DFT results

Formula & Space group & Case & Method & Remark & Result \\
\hline
(111) planar fault of intrinsic type in a random face-centered cubic Cu$_{0.917}$Ti$_{0.083}$ alloy & - & in the absence of segregation & PBEsol on r²SCAN geometries & the same calculation in r2SCAN missed its lab check & stacking fault energy 31.0 mJ/m² \\
adsorbed Ru(CF$_{3}$C(O)CC(CF$_{3}$)O) on Ru(0001) & - & - & rev-vdW-DF2 & this method missed its lab check & formation energy referenced to solid Ru and gas-phase H$_{2}$O, CH$_{4}$, HF and H$_{2}$ 9.50 eV \\
amorphous oxide with a metal composition of In:Ga:Zn = 5:1:3 & - & In atom (bonded to 6 O; 3.94 Å from the defect) at an O vacancy (charge +2; the missing O was bonded to 3 In and 1 Zn; nearest metals In at 2.3 Å, In at 2.3 Å, Zn at 2.6 Å, In at 2.6 Å and In at 3.7 Å) & HSE06 on r²SCAN geometries & such values missed their lab check, which had only other elements; a learned potential made the glass & nuclear quadrupole interaction constant C_Q(¹¹⁵In) 209 MHz \\
aqueous [TiCl2(H2O)4]⁺ & - & octahedral, doublet & ωB97M-V/SMD//B3LYP-D4 with no outer waters & - & lowest Ti–Cl WBI 0.67; maximum Ti–Cl Wiberg bond index 0.83; lowest Ti–OH2 Wiberg bond index 0.30; maximum Ti–OH₂ Wiberg bond index 0.37 \\
InGaZnO$_{4}$ & #10 & O-Si pair ($\mathrm{O_{i}}$–$\mathrm{Si_{Ga}}$), ordered-cation model, ground-state structure for each q & hybrid DFT (HSE06) & not checked against measurements & algebraically smallest eigenvalue of P$_{ij}$, the elastic dipole tensor, in the +1 charge state with E$_{F}$ at the valence-band edge (positive if the crystal expands) -1.7 eV; elastic dipole tensor, middle principal component, q = +1, E$_{F}$ at VBM, positive if the defect expands the lattice 2.5 eV; largest elastic dipole eigenvalue at charge +1, Fermi energy at the valence-band maximum (positive if the lattice expands) 12.9 eV \\
bare W(110) & - & reaction Hf(NMe2)4 → Hf(NMe2)3* + NMe2* (Hf(NMe2)4 = tetrakis(dimethylamido)hafnium) at a full inhibitor layer of p-toluidine (bound by toluidine → C7H8N* + ½ H2; 2.0 per nm²), 1.48 nm² cell & rev-vdW-DF2//r²SCAN+rVV10 & not checked against measurements; other bonds change too; the inhibitors move aside, over an unknown barrier & final-state energy with products adsorbed, relative to reactants at infinite separation -0.26 eV \\
ordered Hf$_{0.5}$Zr$_{0.5}$O$_{2}$ & #7 & O interstitial ($\mathrm{O_{i}}$), polar orthorhombic phase, Hf and Zr in alternate (001) planes, charge -1, spin 1/2, about C1 symmetry, nucleus: O with 1 Zr at 2.05 Å and 2 Hf at 2.05 to 2.19 Å, 2.37 Å from the atom with the most spin & hybrid DFT (HSE06) & this charge is never the stable one & principal component of A(¹⁷O) with the smallest absolute value -1.14 MHz; ¹⁷O A-tensor eigenvalue of intermediate magnitude -1.26 MHz; ¹⁷O A-tensor eigenvalue of largest magnitude -11.2 MHz; core-polarization contribution to the ¹⁷O isotropic hyperfine coupling constant 2.47 MHz \\
amorphous Y2O3 & - & reaction Y-O + HF → Y-F + H-O of one molecule with one Y-O bond, at one 2.21 Å bond picked as typical, with the attacked Y bonded to 6 O, and the leaving O to 4 Y at angles of 94°, 106° and 132° to the bond, before the molecule comes & r²SCAN+rVV10 & a learned potential made the glass & Bader charge on the attacked Y atom 2.18 e; net Bader charge on the departing O -1.44 e \\
amorphous Si3N4 with 4.3 NH2 and 4.3 NH per nm², carrying the product of N-H* + Mo(NMe2)4 → N-Mo(NMe2)3* + HNMe2 & - & H2 adsorbed, A = 1.16 nm² per cell & HSE06-D3(BJ)//r²SCAN+rVV10 & not checked against measurements; one patch of a glass that a learned potential made; the reference surface relaxed to a lower form; the slab has a lower form & molecular adsorption energy, E(surface + molecule) − E(surface) − E(molecule) 0.09 eV \\
rhombohedral BaTiO$_{3}$ & - & Ba-site C ($\mathrm{C_{Ba}}$) & DD-RSH-CAM & not converged with the cell's size & double donor level (2+/1+) above E$_{v}$ 3.75 eV; double donor level (2+/1+) below E$_{c}$ 1.55 eV; donor level (1+/0) above E$_{v}$ 4.92 eV; donor level (1+/0) below E$_{c}$ 0.38 eV \\
bare (0001) surface of α-Al$_{2}$O$_{3}$ & - & surface Al atom (bonded to 3 O, and to Cl of the adsorbate; 0.4 Å above the adsorbate-free surface's top heavy atom; one of 3 alike) beside intact adsorbed ZrCl4, surface coverage 0.73 nm⁻² & r²SCAN ΔSCF on r²SCAN+rVV10 geometries & its lab check passed, but had no case like this; its calibration, in a metal, may not carry over & Al 2p3/2 XPS binding energy referred to the vacuum level of the surface before adsorption and calibrated to a single measured peak 79.10 eV \\
ScSi & #63 & C in an interstitial position ($\mathrm{C_{i}}$) & RPBE & not checked against measurements & E$_{f}$ − E$_{f}$,min for C sites, Sc-rich limit bounded by zero native defect formation energy 1.24 eV; E$_{f}$ − E$_{f}$,min for C sites, Si-rich limit bounded by zero native defect formation energy 0.00 eV; E$_{f}$ − E$_{f}$,min for C sites at mid-range chemical potentials 0.00 eV \\
TiSi & #62 & (011) surface, outer planes as cut: Ti2/Si2/Si2/Ti2 at depths of 0.0/0.8/1.4/2.2 Å, axes: 6.5 × 3.6 × 5.0 Å & RPBE//rev-vdW-DF2 & not checked against measurements & E$_{surf}$ 1.9 J/m2 \\
wurtzite AlN with 8.33% Y on the cation sublattice & - & (0001) film, 0% biaxial strain, one Al$_{44}$Y$_{4}$N$_{48}$ SQS & r²SCAN+rVV10 & this method missed its lab check & ε$_{∞}$ perpendicular to c 4.46; high-frequency dielectric constant parallel to the c axis 4.63 \\
gaseous C6F5 & - & name: pentafluorophenyl radical & ωB97X-D3(BJ) & - & zero point energy (ZPE) 1.309 eV \\
surface-hydroxylated m-ZrO$_{2}$($\bar{1}$11) (4.5 OH_br/nm²) & - & N atom (in C7H11HfN; bonded to 2 C and Hf, and to Zr of the surface) of the adsorbed product of the step O-H* + O-Hf(C5H5)(NMe2)2* → (O)2Hf(C5H5)(NMe2)* + HNMe2 (earlier: HfCp(NMe2)3 binds at O-H and loses NMe2 as HNMe2), surface coverage 0.75 nm⁻² & r²SCAN+rVV10 & the product may have lower forms & shortest N-C bond distance 1.46 Å; longest N–C bond 1.47 Å; bond distance R(N–Hf) 2.12 Å; N–Zr bond length to the surface 2.65 Å; height h above the top non-H atom of the adsorbate-free slab 1.4 Å \\
clean m-HfO$_{2}$($\bar{1}$11) & - & surface O atom (bonded to 3 Hf; 0.5 Å below the surface's top heavy atom; one of 6 alike) & r²SCAN+rVV10 & - & shortest O-Hf bond distance 2.07 Å; longest O–Hf bond 2.26 Å \\
α-AlF$_{3}$(01$\bar{1}$2) + 1 AlF$_{3}$ & - & ligand transfer F* + SiCl4 → Cl* + SiFCl3, which hands Cl to the added Al atom (originally bonded to 5 F; already with 2 Cl in place of as many F), surface area of 1.92 nm² per cell & rev-vdW-DF2//r²SCAN+rVV10 & not checked against measurements; other bonds change too & final-state energy before desorption, relative to the separated reactants -0.54 eV \\
tausonite (SrTiO$_{3}$) & - & Ti-site Mo ($\mathrm{Mo_{Ti}}$) & hybrid DFT (HSE06) & - & highest stable defect charge state 2 e; lowest value of q among the stable charge states -1 e \\
gaseous Ru(CO)4(PMe3) & - & name: tetracarbonyl(trimethylphosphine)ruthenium & B2GP-PLYP-D3(BJ)//ωB97X-D3(BJ) & not checked against measurements; the ion is at best metastable; a dipole-bound anion wouldn't show in this basis & adiabatic EA -0.04 eV \\
pair of neutral B and Se atoms in vacuum & - & lowest electronic state found, unrestricted calculation & scalar-relativistic r²SCAN & - & expectation value of the S² operator with the atoms 0.35 Å apart 0.75; expectation value of the S² operator with the atoms 0.4 Å apart 0.75; expectation value of the S² operator with the atoms 0.45 Å apart 0.75; expectation value of the S² operator with the atoms 0.5 Å apart 0.75; expectation value of the S² operator with the atoms 0.6 Å apart 0.75; expectation value of the S² operator with the atoms 0.7 Å apart 0.75 \\
the gas-phase dissociative ionization e⁻ + Ir(thd)(CO)2 → Ir(thd)(CO)⁺ + CO + 2 e⁻ & - & thd: 2,2,6,6-tetramethyl-3,5-heptanedionato & ωB97M-V//ωB97X-D3(BJ) & not checked against measurements; far from the other functionals; includes a large, rough spin-orbit shift & 0 K thermochemical threshold energy 10.01 eV \\
first intermediate in the aqueous cleavage of the P-O bond of PO(OH)2-OSi(OH)3 (a cluster model of phosphosilicate glass) by HF with H3O⁺ & - & 3 further explicit waters, etchant at 1 mol/L, its parts already together, associative path; at this point: adduct & ωB97M-V/SMD//B3LYP-D4 & - & Wiberg bond index (WBI) for the P-O bond to the departing group 0.64; charge of the central P in Knizia's intrinsic atomic orbital scheme 2.28 e; net atomic charge of the leaving O from IAO population analysis -1.00 e; WBI of the newly formed P–F bond 0.49 \\
OH/H-terminated Si(100)-(2×1) (one of each per dimer, all OH on the same side of the dimer row) & - & MoO2Cl2 adsorbed on a full inhibitor layer of (dimethylamino)trimethylsilane (bound by SiMe3(NMe2) + H* → SiC3H9* + C2H7N; 3.4 per nm²), lateral cell area 1.18 nm², under 10 Pa of gas & transition-state theory on optB88-vdW//r²SCAN+rVV10 & not checked against measurements; with estimated vibrations & log10(equilibrium coverage) of the molecularly adsorbed species at 400 °C, as a fraction of sites and with reactions neglected -10.1 \\